Simulation summary

Sn4Ge7Pb (No. 156)
functional: PET-OMat-S (machine-learned potential)
elastic stiffness constant C44: 21.92 GPa
VRH Poisson's ratio: 0.260
speed of sound (longitudinal, polycrystalline): 3.708 km/s
S-wave velocity of the polycrystalline material: 2.112 km/s
elastic Debye temperature θD: 225.8 K

LaAgO (No. 129)
functional: PBEsol
elastic stiffness constant C44: 12.70 GPa
VRH Poisson's ratio: 0.339
speed of sound (longitudinal, polycrystalline): 3.730 km/s
S-wave velocity of the polycrystalline material: 1.840 km/s
elastic Debye temperature θD: 224.5 K

HfGeO4 (I41/amd)
functional: PET-OMat-S (machine-learned potential)
elastic stiffness constant C44: 87.40 GPa
maximum phonon frequency at Γ (simulation cell): 870.9 cm-1
VRH Poisson's ratio: 0.311
speed of sound (longitudinal, polycrystalline): 6.561 km/s
S-wave velocity of the polycrystalline material: 3.435 km/s
elastic Debye temperature θD: 501.9 K

MgCd7S8 (No. 156)
functional: PET-OMat-S (machine-learned potential)
elastic stiffness constant C44: 15.75 GPa
VRH Poisson's ratio: 0.351
speed of sound (longitudinal, polycrystalline): 4.225 km/s
S-wave velocity of the polycrystalline material: 2.025 km/s
elastic Debye temperature θD: 229.5 K

Ag2Ru5 (No. 139)
functional: MACE-MPA-0 (machine-learned potential)
elastic stiffness constant C44: 79.48 GPa
VRH Poisson's ratio: 0.276
speed of sound (longitudinal, polycrystalline): 5.178 km/s
S-wave velocity of the polycrystalline material: 2.880 km/s
elastic Debye temperature θD: 386.6 K

In4AuCu (No. 97)
functional: PET-MAD-S 1.6 (machine-learned potential)
elastic stiffness constant C44: 8.76 GPa
VRH Poisson's ratio: 0.385
speed of sound (longitudinal, polycrystalline): 2.914 km/s
S-wave velocity of the polycrystalline material: 1.261 km/s
elastic Debye temperature θD: 153.9 K

CaSc2ZrO6 (No. 146)
functional: MACE-MPA-0+D3(BJ) (machine-learned potential)
elastic stiffness constant C44: 68.28 GPa
VRH Poisson's ratio: 0.298
speed of sound (longitudinal, polycrystalline): 7.601 km/s
S-wave velocity of the polycrystalline material: 4.076 km/s
elastic Debye temperature θD: 582.0 K

Nb2Ni (I4/mcm)
functional: SevenNet-0 (machine-learned potential)
elastic stiffness constant C44: 34.67 GPa
VRH Poisson's ratio: 0.431
speed of sound (longitudinal, polycrystalline): 5.352 km/s
S-wave velocity of the polycrystalline material: 1.862 km/s
elastic Debye temperature θD: 250.7 K

ZrWIr6 (No. 187)
functional: PET-OMat-S (machine-learned potential)
elastic stiffness constant C44: 145.4 GPa
VRH Poisson's ratio: 0.261
speed of sound (longitudinal, polycrystalline): 5.192 km/s
S-wave velocity of the polycrystalline material: 2.953 km/s
elastic Debye temperature θD: 394.4 K

NbNiCuAl (No. 216)
functional: PBEsol
elastic stiffness constant C44: 89.21 GPa
VRH Poisson's ratio: 0.365
speed of sound (longitudinal, polycrystalline): 5.845 km/s
S-wave velocity of the polycrystalline material: 2.697 km/s
elastic Debye temperature θD: 381.2 K

KNa2P (No. 225)
functional: HSE06
elastic stiffness constant C44: 16.94 GPa
VRH Poisson's ratio: 0.255
speed of sound (longitudinal, polycrystalline): 4.782 km/s
S-wave velocity of the polycrystalline material: 2.743 km/s
elastic Debye temperature θD: 317.9 K

Cd7Se5Te2 (No. 166)
functional: PET-MAD-S 1.6 (machine-learned potential)
elastic stiffness constant C44: 30.81 GPa
VRH Poisson's ratio: 0.294
speed of sound (longitudinal, polycrystalline): 3.726 km/s
S-wave velocity of the polycrystalline material: 2.014 km/s
elastic Debye temperature θD: 230.8 K

Hf3Ir2Cu (No. 123)
functional: SevenNet-l3i5 (machine-learned potential)
remark: doubtful: it relaxed to a cell whose proportions differ from the given one's by over 8%
elastic stiffness constant C44: 48.22 GPa
VRH Poisson's ratio: 0.415
speed of sound (longitudinal, polycrystalline): 3.632 km/s
S-wave velocity of the polycrystalline material: 1.384 km/s
elastic Debye temperature θD: 180.4 K

LuInW2O8 (No. 164)
functional: PET-MAD-S 1.6 (machine-learned potential)
elastic stiffness constant C44: 9.97 GPa
VRH Poisson's ratio: 0.310
speed of sound (longitudinal, polycrystalline): 2.959 km/s
S-wave velocity of the polycrystalline material: 1.552 km/s
elastic Debye temperature θD: 194.2 K

Zn2SnGeAs4 (No. 82)
functional: PET-OMat-S (machine-learned potential)
elastic stiffness constant C44: 42.67 GPa
VRH Poisson's ratio: 0.250
speed of sound (longitudinal, polycrystalline): 4.350 km/s
S-wave velocity of the polycrystalline material: 2.511 km/s
elastic Debye temperature θD: 284.1 K

In2WO6 (P-31m)
functional: SevenNet-0+D3(BJ) (machine-learned potential)
elastic stiffness constant C44: 107.4 GPa
maximum phonon frequency at Γ (simulation cell): 812.9 cm-1
VRH Poisson's ratio: 0.314
speed of sound (longitudinal, polycrystalline): 6.245 km/s
S-wave velocity of the polycrystalline material: 3.251 km/s
elastic Debye temperature θD: 471.3 K

Mg4AgAl (No. 97)
functional: PET-OMAD-S (machine-learned potential)
elastic stiffness constant C44: 24.50 GPa
VRH Poisson's ratio: 0.335
speed of sound (longitudinal, polycrystalline): 4.895 km/s
S-wave velocity of the polycrystalline material: 2.438 km/s
elastic Debye temperature θD: 297.8 K

AgCuZnSnTe4 (No. 82)
functional: PET-MAD-S 1.6 (machine-learned potential)
elastic stiffness constant C44: 24.84 GPa
VRH Poisson's ratio: 0.332
speed of sound (longitudinal, polycrystalline): 3.404 km/s
S-wave velocity of the polycrystalline material: 1.708 km/s
elastic Debye temperature θD: 182.5 K

Ir5InAl4 (P4/mmm)
functional: PET-MAD-S 1.6 (machine-learned potential)
elastic stiffness constant C44: 113.0 GPa
VRH Poisson's ratio: 0.277
speed of sound (longitudinal, polycrystalline): 4.905 km/s
S-wave velocity of the polycrystalline material: 2.724 km/s
elastic Debye temperature θD: 373.4 K

Na2CuPS4 (No. 82)
functional: PBEsol
elastic stiffness constant C44: 19.16 GPa
VRH Poisson's ratio: 0.375
speed of sound (longitudinal, polycrystalline): 4.240 km/s
S-wave velocity of the polycrystalline material: 1.894 km/s
elastic Debye temperature θD: 232.6 K

Nb2Ru3In (No. 123)
functional: PET-MAD-S 1.6 (machine-learned potential)
elastic stiffness constant C44: 64.13 GPa
VRH Poisson's ratio: 0.323
speed of sound (longitudinal, polycrystalline): 5.085 km/s
S-wave velocity of the polycrystalline material: 2.602 km/s
elastic Debye temperature θD: 342.2 K

Sr2AuO2F (R-3m)
functional: PET-OMAD-S (machine-learned potential)
elastic stiffness constant C44: 12.80 GPa
VRH Poisson's ratio: 0.407
speed of sound (longitudinal, polycrystalline): 3.366 km/s
S-wave velocity of the polycrystalline material: 1.335 km/s
elastic Debye temperature θD: 169.3 K

Zr2VMn (No. 166)
functional: r²SCAN
remark: doubtful
elastic stiffness constant C44: 23.89 GPa
maximum phonon frequency at Γ (simulation cell): 201.5 cm-1
VRH Poisson's ratio: 0.351
speed of sound (longitudinal, polycrystalline): 4.375 km/s
S-wave velocity of the polycrystalline material: 2.096 km/s
elastic Debye temperature θD: 262.0 K

Ga5AlP4As2 (No. 156)
functional: GFN1-xTB (tight binding)
elastic stiffness constant C44: 30.20 GPa
VRH Poisson's ratio: 0.279
Vickers hardness HV from an empirical formula: 4.518 GPa
speed of sound (longitudinal, polycrystalline): 5.088 km/s
S-wave velocity of the polycrystalline material: 2.819 km/s
elastic Debye temperature θD: 324.7 K

RhAlCu6 (No. 123)
functional: PBEsol
elastic stiffness constant C44: 110.6 GPa
VRH Poisson's ratio: 0.347
speed of sound (longitudinal, polycrystalline): 5.323 km/s
S-wave velocity of the polycrystalline material: 2.577 km/s
elastic Debye temperature θD: 376.9 K

As4Se3 (R-3m)
functional: MACE-MPA-0+D3(BJ) (machine-learned potential)
elastic stiffness constant C44: 31.45 GPa
VRH Poisson's ratio: 0.300

CuNiSb (No. 129)
functional: PET-OMat-S (machine-learned potential)
elastic stiffness constant C44: 43.00 GPa
VRH Poisson's ratio: 0.324
speed of sound (longitudinal, polycrystalline): 4.221 km/s
S-wave velocity of the polycrystalline material: 2.154 km/s
elastic Debye temperature θD: 287.6 K

SrRh3Ga2 (No. 191)
functional: PBEsol
elastic stiffness constant C44: 76.44 GPa
VRH Poisson's ratio: 0.290
speed of sound (longitudinal, polycrystalline): 5.149 km/s
S-wave velocity of the polycrystalline material: 2.802 km/s
elastic Debye temperature θD: 359.6 K

LiCa2PSe (P4/mmm)
functional: PET-OMat-S (machine-learned potential)
elastic stiffness constant C44: 7.05 GPa
VRH Poisson's ratio: 0.275

BaPdCuSi (R3m)
functional: PET-MAD-S 1.6 (machine-learned potential)
elastic stiffness constant C44: 13.24 GPa
VRH Poisson's ratio: 0.329
speed of sound (longitudinal, polycrystalline): 3.873 km/s
S-wave velocity of the polycrystalline material: 1.954 km/s
elastic Debye temperature θD: 232.1 K

Sc2CoIn (P4/mmm)
functional: PET-OMat-S (machine-learned potential)
elastic stiffness constant C44: 52.49 GPa
VRH Poisson's ratio: 0.276
speed of sound (longitudinal, polycrystalline): 5.012 km/s
S-wave velocity of the polycrystalline material: 2.789 km/s
elastic Debye temperature θD: 347.2 K

Ga2SSe2 (No. 109)
functional: MACE-MPA-0 (machine-learned potential)
elastic stiffness constant C44: 14.56 GPa
VRH Poisson's ratio: 0.312
speed of sound (longitudinal, polycrystalline): 3.286 km/s
S-wave velocity of the polycrystalline material: 1.716 km/s
elastic Debye temperature θD: 186.4 K